Simulation summary

| Compound | System | Functional | Remark | ²⁷Al principal hyperfine constant A_ii (smallest in magnitude) [MHz] | ²⁷Al principal hyperfine constant A_ii (middle in magnitude) [MHz] | Aluminum-27 A-tensor principal value with the largest magnitude [MHz] |
|---|---|---|---|---|---|---|
| α-aluminum(III) oxide | N at the O position, charge 0, spin 1/2, about C2 symmetry, nucleus: Al with 5 O at 1.84 to 2.02 Å and 1 N at 2.02 Å, 2.02 Å from the atom with the most spin, mean of 2 alike | DFT-HSE06 | the isotropic part lacks core polarization | 1.64 | 1.69 | 12.9 |